Calculated properties

Q: What does DFT (PBEsol) give for SnCdAs2 [R-3m]?
A: The mean density of states in a window of roughly ±0.2 eV centred on EF is 0.545 states/eV per atom and the ⟨vF⟩ is 8.030 10⁵ m/s.

Task: estimate the LDA (VWN) result for a (001)-oriented surface of alpha-MoSi2 [I4/mmm] (3.9 Å film).
Answer: mean density of states in a window of roughly ±0.2 eV centred on EF 1.147 states/eV per atom

Task: estimate the DFT (PBE) result for a (11-20)-oriented surface of Lu2PBi [R-3m] (8.0 Å film).
Answer: mean density of states in a window of roughly ±0.2 eV centred on EF 0.289 states/eV per atom

Task: estimate the DFT (PBE) result for a (11-20)-oriented film of Ti (about 7 Å thick, with Al for the outermost Ti).
Answer: mean density of states in a window of roughly ±0.2 eV centred on EF 0.912 states/eV per atom

Q: What does DFT (PBEsol) give for the (11-20) surface of HfWN2 [P-6m2] (7.3 Å film)?
A: The mean density of states in a window of roughly ±0.2 eV centred on EF is 0.555 states/eV per atom.

Task: estimate the DFT (PBE) result for a (010)-oriented film of MoWNb (about 9 Å thick (on the ordered crystal's own axes), with Co for the outermost Mo).
Answer: mean density of states in a window of roughly ±0.2 eV centred on EF 1.044 states/eV per atom, spin polarization P close to the Fermi level -1.55 % and largest local spin magnetic moment μ_spin 0.899 μB

Q: What does DFT (PBE) give for the (11-20) surface of NbAl [P-6m2] (5.9 Å film) (remark: doubtful)?
A: The mean density of states in a window of roughly ±0.2 eV centred on EF is 0.813 states/eV per atom.

Q: What does DFT (PBEsol) give for the (11-20) surface of β-MoB2 [R-3m] (9.0 Å film)?
A: The mean density of states in a window of roughly ±0.2 eV centred on EF is 0.431 states/eV per atom.

Q: What does DFT (r2SCAN) give for a (110)-oriented surface of D03 GaFe3 (4.0 Å film)?
A: The mean density of states in a window of roughly ±0.2 eV centred on EF is 0.712 states/eV per atom, the spin polarization P close to the Fermi level is -53.22 % and the largest local spin magnetic moment μ_spin is 2.849 μB.

Task: estimate the LDA (VWN) result for hcp Cu [P63/mmc].
Answer: mean density of states in a window of roughly ±0.2 eV centred on EF 0.334 states/eV per atom and ⟨vF⟩ 9.557 10⁵ m/s

Q: What does DFT-LDA give for a (100)-oriented surface of PdPtGeSi [Pmn21] (7.1 Å film)?
A: The mean density of states in a window of roughly ±0.2 eV centred on EF is 0.387 states/eV per atom.

Task: estimate the DFT (PBE) result for a (10-10)-oriented surface of ordered Hf0.5Zr0.5C [R-3m] (5.7 Å film).
Answer: mean density of states in a window of roughly ±0.2 eV centred on EF 0.621 states/eV per atom